Simulation summary

Task: estimate the PBE+D3(BJ) result for KSb2NbO6 in P4mm.
Answer: density 4.950 g/cm³, mean distance to the nearest neighbour 2.087 Å, lattice constant a 3.811 Å, lattice constant c 10.89 Å and mean distance from the K site to its 4 nearest neighbours 2.774 Å